Calculated properties

According to optB88-vdW, the (010) surface of Pd8AgZn2 (space group Immm) (10.3 Å film) has a workfunction of 5.2 eV.
According to DFT-r2SCAN, a (010) thin film of MoPt2Si2Ge (~9 Å thick, indexed on the ordered crystal's axes, outermost Si replaced by V) has a workfunction of 3.7 eV.
According to DFT-PBEsol, the (001) facet of Pt2Cu5 (space group C2/c, No. 15) (10.2-Å-thick slab) has a workfunction of 4.8 eV.
At the DFT-HSE06 level, the (110) facet of V4MoIr5 (space group P4/mmm, No. 123) (3.9-Å-thick slab) shows a workfunction of 4.7 eV.
At the DFT-r2SCAN level, the (100) facet of Sc2Ru3In (space group Cmmm, No. 65) (8.8-Å-thick slab) shows a workfunction of 4.3 eV.
According to DFT (LDA), the (010) surface of Sr2N2Cl (space group C2/c) (6.1 Å film) has a workfunction of 1.4 eV.
According to DFT-PBEsol, the (001) facet of Ba2Pb (space group Pnma, No. 62) (10.6-Å-thick slab) has a workfunction of 2.2 eV.
According to DFT-PBEsol, the (010) surface of MnCoAlB2 (space group Amm2) (7.2 Å film) has a workfunction of 4.9 eV.
According to DFT-HSE06, the (110) facet of Sr2HgGe (space group Fm-3m, No. 225) (13.6-Å-thick slab) (remark: doubtful) has a workfunction of 3.0 eV.
At the DFT-PBEsol level, the (10-10) facet of CoPt2O6 (space group P-31m, No. 162) (13.2-Å-thick slab) (remark: doubtful) shows a workfunction of 5.9 eV.
According to optB88-vdW, a (110) film of La2AgCu (about 8 Å thick, with Mg for the outermost Ag) has a workfunction of 2.7 eV.
At the r²SCAN+rVV10 level, the (111) facet of Ni6Zn2C (space group Fm-3m, No. 225) (16.6-Å-thick slab) shows a workfunction of 5.3 eV.